Calculations on a Ga atom (bonded to 4 O; 3.82 Å from the defect) at interstitial H (charge -1; as a hydroxyl; nearest metals Zn at 2.5 Å, In at 2.6 Å, Zn at 2.6 Å, In at 3.0 Å and Zn at 3.0 Å) in low-density amorphous structure of InGaZnO4 at 4.75 grams per cubic centimetre with r2SCAN (remark: such values missed their lab check; a learned potential made the glass; it may ionize in a larger cell; metals trap two of the electrons, and in HSE06 such forms are almost never as stable as charge +1; the sign means little, as η is near 1) yield a ⁷¹Ga C_Q of 8.7 MHz and an electric field gradient asymmetry parameter of 0.92. Calculations on a Ga atom (bonded to 6 O; to 5 O without the defect; 3.84 Å from the defect) at an O vacancy holding one H (charge -1; as H on metal; the missing O was bonded to 3 Ga; nearest metals Ga at 1.7 Å, Ga at 1.9 Å, Ga at 2.2 Å, Ga at 2.7 Å and Ga at 3.2 Å) in amorphous Ga2O3 with r2SCAN (remark: such values missed their lab check; a learned potential made the glass; metals trap two of the electrons, and in HSE06 such forms are almost never as stable as charge +1) yield a ⁷¹Ga C_Q of 28.6 MHz and an electric field gradient asymmetry parameter of 0.06.